Simulation summary

Compound  System  Method  Remark  Mean bond length of OH with 2 nearest-neighbour cations at the face of higher vacuum energy [Å]  Mean Bader charge on OH coordinated to 2 cations on the higher-vacuum-level side [e]
substrate-free Hf0.5Zr0.5O2 film 6 cation layers thick, cut parallel to the (001) plane of the monoclinic P21/c crystal  alternating planes of hafnium and zirconium, uptake of 2 HF per 27 Å² cell on each face  r2SCAN+rVV10  not checked against measurements; sensitive to the arrangement of H  2.11  -0.64